Calculated properties

We ran LAK on r2SCAN geometries on SiGe (space group F-43m) doped with 3.7×10²⁰ cm⁻³ Cd occupying 1.56% of the Ge sublattice (ordered-alloy model without spin-orbit coupling, periodic arrangement of neutral dopant atoms, undoped bulk r2SCAN cell dimensions) (remark: not checked against measurements; its carriers are neither clearly free nor bound) and found that its energy of the L valley above the CBM (undoped) is 0.451 eV and its L-valley energy shift with respect to the CB edge due to doping is -0.007 eV.

We ran r²SCAN on crystalline ZnTe (F-43m) containing 6.25 Li_Zn impurities per hundred Zn sites (1.1×10²¹ cm⁻³) (periodic doping, neutral charge state, lattice vectors held at pristine r2SCAN+rVV10 values, SOC off) (remark: not checked against measurements) and found that its energy of the L valley above the CBM (undoped) is 0.355 eV and its L-valley energy shift with respect to the CB edge due to doping is -0.037 eV.